At the HSE06 on r2SCAN geometries level, an In atom (bonded to 6 O; 3.44 Å from the defect) at an O vacancy holding one H (charge +1; as H on metal; the missing O was bonded to 2 In and 1 Ga; nearest metals In at 2.0 Å, In at 2.1 Å, Ga at 2.8 Å, In at 3.1 Å and Ga at 3.2 Å) in a-InGaO (In:Ga = 2:1) (remark: such values missed their lab check, which had only other elements; a learned potential made the glass; includes a lasting rearrangement of the glass) shows a ¹¹⁵In NQCC (C_Q) of 158 MHz. According to DFT-r2SCAN, an In atom (bonded to 6 O; 3.31 Å from the defect) at an O vacancy holding one H (charge -1; as H on metal; the missing O was bonded to 3 In; nearest metals In at 2.1 Å, In at 2.2 Å, In at 2.4 Å, Ga at 2.9 Å and In at 3.5 Å) in In-Ga-Zn oxide (amorphous, 10:1:1 metal atomic ratio) (remark: such values missed their lab check, which had only other elements; a learned potential made the glass; it may ionize in a larger cell; metals trap two of the electrons, and in HSE06 such forms are almost never as stable as charge +1; includes a lasting rearrangement of the glass) has a ¹¹⁵In NQCC (C_Q) of -76 MHz and a quadrupole asymmetry parameter η of 0.12. According to DFT-r2SCAN, an In atom (bonded to 5 O; 3.24 Å from the defect) at an O vacancy holding one H (charge -1; as H on metal; the missing O was bonded to 2 In and 2 Zn; nearest metals Zn at 1.9 Å, In at 1.9 Å, Zn at 2.3 Å, In at 2.6 Å and Zn at 3.7 Å) in amorphous In-Ga-Zn oxide (In:Ga:Zn = 2:1:3) (remark: such values missed their lab check, which had only other elements; a learned potential made the glass; it may ionize in a larger cell; metals trap two of the electrons, and in HSE06 such forms are almost never as stable as charge +1) has a ¹¹⁵In NQCC (C_Q) of -287 MHz and a quadrupole asymmetry parameter η of 0.69. According to LAK on r2SCAN geometries, an In atom (bonded to 5 O at 2.08 to 2.27 Å) in low-density non-crystalline InGaZnO₄ (mass density 4.75 g/cm³) (no defects, quench #8) (remark: such values missed their lab check, which had only other elements; a learned potential made the glass) has a ¹¹⁵In NQCC (C_Q) of -153 MHz. According to LAK on r2SCAN geometries, an In atom (bonded to 5 O; 2.46 Å from the defect) at an O vacancy (charge +2; the missing O was bonded to 1 In, 1 Ga and 1 Zn; nearest metals Ga at 2.3 Å, Zn at 2.4 Å, In at 2.5 Å, Ga at 2.7 Å and Zn at 3.2 Å) in In-Ga-Zn oxide (amorphous, 1:3:6 metal atomic ratio) (remark: such values missed their lab check, which had only other elements; a learned potential made the glass) has a ¹¹⁵In NQCC (C_Q) of -207 MHz. At the DFT-r2SCAN level, an In atom (bonded to 5 O; 2.61 Å from the defect) at interstitial H (charge -1; as a hydroxyl; nearest metals Ga at 2.4 Å, In at 2.6 Å, Ga at 2.9 Å, Ga at 3.0 Å and Ga at 3.1 Å) in a-InGaO (In:Ga = 1:1) (remark: such values missed their lab check, which had only other elements; a learned potential made the glass; metals trap two of the electrons, and in HSE06 such forms are almost never as stable as charge +1; includes a lasting rearrangement of the glass) shows a ¹¹⁵In NQCC (C_Q) of -206 MHz and a quadrupole asymmetry parameter η of 0.85. According to r2SCAN with semicore states, an In atom (bonded to 6 O at 2.11 to 2.47 Å) in a-InZnO (In:Zn = 1:1) (no defects, quench #3) (remark: such values missed their lab check, which had only other elements; a learned potential made the glass) has a ¹¹⁵In NQCC (C_Q) of 118 MHz. At the r2SCAN with semicore states level, an In atom (bonded to 5 O at 2.06 to 2.23 Å) in amorphous In2O3 (defect-free, quenched sample 3) (remark: such values missed their lab check, which had only other elements; a learned potential made the glass) shows a ¹¹⁵In NQCC (C_Q) of 353 MHz. According to HSE06 on r2SCAN geometries, an In atom (bonded to 6 O at 2.13 to 2.32 Å) (the higher in coupling of 2 such) in a-InZnO (In:Zn = 5:1) (no defects, quench #1) (remark: such values missed their lab check, which had only other elements; a learned potential made the glass) has a ¹¹⁵In NQCC (C_Q) of -158 MHz. At the DFT-r2SCAN level, an In atom (bonded to 6 O; 2.85 Å from the defect) at an O vacancy (charge +2; the missing O was bonded to 2 In and 2 Zn; nearest metals In at 1.8 Å, Zn at 2.2 Å, Zn at 2.5 Å, In at 2.9 Å and Zn at 3.2 Å) in a-InZnO (In:Zn = 1:5) (remark: such values missed their lab check, which had only other elements; a learned potential made the glass) shows a ¹¹⁵In NQCC (C_Q) of 181 MHz and a quadrupole asymmetry parameter η of 0.10. At the HSE06 on r2SCAN geometries level, an In atom (bonded to 6 O; 3.33 Å from the defect) at an O vacancy holding one H (charge -1; as H on metal; the missing O was bonded to 3 In; nearest metals In at 1.8 Å, In at 1.9 Å, In at 2.1 Å, Ga at 3.5 Å and In at 3.7 Å) in In-Ga-Zn oxide (amorphous, 3:1:1 metal atomic ratio) (remark: such values missed their lab check, which had only other elements; a learned potential made the glass; it may ionize in a larger cell; metals trap two of the electrons, and in HSE06 such forms are almost never as stable as charge +1) shows a ¹¹⁵In NQCC (C_Q) of -338 MHz. According to DFT-r2SCAN, an In atom (bonded to 4 O and 1 H; to 5 O without the defect; 1.94 Å from the defect) at an O vacancy holding one H (charge +1; as H on metal; the missing O was bonded to 3 In and 1 Ga; nearest metals In at 2.0 Å, In at 2.2 Å, In at 2.3 Å, Ga at 2.8 Å and Zn at 3.2 Å) in In-Ga-Zn oxide (amorphous, 3:1:2 metal atomic ratio) (remark: such values missed their lab check, which had only other elements; a learned potential made the glass) has a ¹¹⁵In NQCC (C_Q) of -106 MHz and a quadrupole asymmetry parameter η of 0.78. According to HSE06 on r2SCAN geometries, an In atom (bonded to 6 O; to 5 O without the defect; 3.85 Å from the defect) at an O vacancy holding one H (charge +1; as H on metal; the missing O was bonded to 1 In and 3 Zn; nearest metals Zn at 1.9 Å, Zn at 2.0 Å, In at 2.3 Å, Zn at 2.4 Å and Zn at 3.1 Å) in a-InZnO (In:Zn = 1:3) (remark: such values missed their lab check, which had only other elements; a learned potential made the glass) has a ¹¹⁵In NQCC (C_Q) of 281 MHz. At the LAK on r2SCAN geometries level, an In atom (bonded to 5 O; 2.62 Å from the defect) at interstitial H (charge +1; as a hydroxyl; nearest metals Ga at 2.4 Å, Ga at 2.6 Å, In at 2.6 Å, Ga at 2.8 Å and Ga at 2.9 Å) in In-Ga-Zn oxide (amorphous, 1:4:1 metal atomic ratio) (remark: such values missed their lab check, which had only other elements; a learned potential made the glass; includes a lasting rearrangement of the glass) shows a ¹¹⁵In NQCC (C_Q) of 225 MHz. At the LAK on r2SCAN geometries level, an In atom (with a share of the trapped electrons; neighbours O at 2.18, 2.19, 2.22, 2.25 and 2.32 Å; nearest metal In at 2.86 Å; 4.14 Å from the defect) at interstitial H (charge -1; as a hydroxyl; nearest metals Ga at 2.3 Å, In at 2.4 Å, In at 2.4 Å, Zn at 2.5 Å and Ga at 2.5 Å) in In-Ga-Zn oxide (amorphous, 2:2:1 metal atomic ratio) (remark: such values missed their lab check, which had only other elements; a learned potential made the glass; it may ionize in a larger cell; metals trap two of the electrons, and in HSE06 such forms are almost never as stable as charge +1) shows a ¹¹⁵In NQCC (C_Q) of -139 MHz and a quadrupole asymmetry parameter η of 0.65. At the HSE06 on r2SCAN geometries level, an In atom (bonded to 5 O; 3.54 Å from the defect) at interstitial H (charge -1; as a hydroxyl; nearest metals Zn at 2.6 Å, In at 2.7 Å, In at 2.8 Å, Zn at 2.9 Å and In at 3.1 Å) in a-InZnO (In:Zn = 2:1) (remark: such values missed their lab check, which had only other elements; a learned potential made the glass; it may ionize in a larger cell; metals trap two of the electrons, and in HSE06 such forms are almost never as stable as charge +1) shows a ¹¹⁵In NQCC (C_Q) of -102 MHz. At the DFT-r2SCAN level, an In atom (bonded to 4 O; to 5 O without the defect; 2.47 Å from the defect) at an O vacancy (charge +2; the missing O was bonded to 2 In and 2 Zn; nearest metals In at 2.2 Å, Zn at 2.3 Å, Zn at 2.4 Å, In at 2.5 Å and In at 3.4 Å) in In-Ga-Zn oxide (amorphous, 4:2:3 metal atomic ratio) (remark: such values missed their lab check, which had only other elements; a learned potential made the glass) shows a ¹¹⁵In NQCC (C_Q) of -204 MHz and a quadrupole asymmetry parameter η of 0.77. At the DFT-r2SCAN level, an In atom (bonded to 6 O; 2.72 Å from the defect) at an O vacancy (charge 0; the missing O was bonded to 2 In and 2 Zn; nearest metals In at 1.4 Å, Zn at 2.2 Å, Zn at 2.6 Å, Zn at 2.6 Å and In at 2.7 Å) in amorphous In-Ga-Zn oxide (In:Ga:Zn = 5:1:6) (remark: such values missed their lab check, which had only other elements; a learned potential made the glass) shows a ¹¹⁵In NQCC (C_Q) of 222 MHz and a quadrupole asymmetry parameter η of 0.83. At the DFT-r2SCAN level, an In atom (bonded to 5 O; 3.26 Å from the defect) at interstitial H (charge -1; as H on metal; nearest metals Zn at 1.7 Å, Zn at 1.8 Å, In at 2.1 Å, In at 3.1 Å and In at 3.3 Å) in In-Ga-Zn oxide (amorphous, 2:1:1 metal atomic ratio) (remark: such values missed their lab check, which had only other elements; a learned potential made the glass; usually not the lowest form at this charge) shows a ¹¹⁵In NQCC (C_Q) of 341 MHz and a quadrupole asymmetry parameter η of 0.57. According to LAK on r2SCAN geometries, an In atom (bonded to 6 O; 2.29 Å from the defect) at an O vacancy holding one H (charge -1; as H on metal; the missing O was bonded to 2 In and 2 Ga; nearest metals In at 2.0 Å, In at 2.3 Å, Ga at 2.3 Å, Ga at 2.3 Å and In at 2.9 Å) in In-Ga-Zn oxide (amorphous, 3:2:1 metal atomic ratio) (remark: such values missed their lab check, which had only other elements; a learned potential made the glass; it may ionize in a larger cell; metals trap two of the electrons, and in HSE06 such forms are almost never as stable as charge +1) has a ¹¹⁵In NQCC (C_Q) of 150 MHz. According to HSE06 on r2SCAN geometries, an In atom (bonded to 6 O; 3.53 Å from the defect) at interstitial H (charge -1; as a hydroxyl; nearest metals Ga at 2.3 Å, Zn at 2.4 Å, Zn at 2.5 Å, Ga at 2.6 Å and In at 2.8 Å) in In-Ga-Zn oxide (amorphous, 1:1:2 metal atomic ratio) (remark: such values missed their lab check, which had only other elements; a learned potential made the glass; metals trap two of the electrons, and in HSE06 such forms are almost never as stable as charge +1; includes a lasting rearrangement of the glass) has a ¹¹⁵In NQCC (C_Q) of 216 MHz. According to LAK on r2SCAN geometries, an In atom (bonded to 6 O at 2.10 to 2.64 Å) in In-Ga-Zn oxide (amorphous, 1:2:1 metal atomic ratio) (no defects, quench #4) (remark: such values missed their lab check, which had only other elements; a learned potential made the glass; the sign means little, as η is near 1) has a ¹¹⁵In NQCC (C_Q) of -187 MHz. At the r2SCAN with semicore states level, an In atom (bonded to 6 O at 2.13 to 2.38 Å) in In-Ga-Zn oxide (amorphous, 5:1:3 metal atomic ratio) (no defects, quench #1) (remark: such values missed their lab check, which had only other elements; a learned potential made the glass) shows a ¹¹⁵In NQCC (C_Q) of 204 MHz. At the DFT-r2SCAN level, an In atom (bonded to 6 O; 2.88 Å from the defect) at an O vacancy holding two H (charge 0; as two H on metals; the missing O was bonded to 2 In and 2 Ga; nearest metals Ga at 2.1 Å, In at 2.1 Å, Ga at 2.2 Å, In at 2.5 Å and Ga at 3.3 Å) in amorphous In-Ga oxide (In:Ga = 3:1) (remark: such values missed their lab check, which had only other elements; a learned potential made the glass; the sign means little, as η is near 1) shows a ¹¹⁵In NQCC (C_Q) of -151 MHz and a quadrupole asymmetry parameter η of 0.97. At the LAK on r2SCAN geometries level, an In atom (neighbours O at 2.07, 2.08, 2.13, 2.15 and 2.15 Å; nearest metal Ga at 2.93 Å; 3.0 Å from the defect) at an O vacancy (charge +2; the missing O was bonded to 2 In and 2 Ga; nearest metals Ga at 2.0 Å, In at 2.4 Å, In at 3.0 Å, Ga at 3.1 Å and In at 3.3 Å) in amorphous In-Ga oxide (In:Ga = 1:5) (remark: such values missed their lab check, which had only other elements; a learned potential made the glass; includes a lasting rearrangement of the glass) shows a ¹¹⁵In NQCC (C_Q) of 366 MHz and a quadrupole asymmetry parameter η of 0.18.